Computed values

Within r2SCAN+D4, orthorhombic sodium hydroxide is found to have an E − E(P21/m) of 0.34 meV/atom. Within DFT-PBE, Zr2N2O (P21/m) (starting from the P-1 structure) is found to have an E − E(P21/m) of 0.00 meV/atom.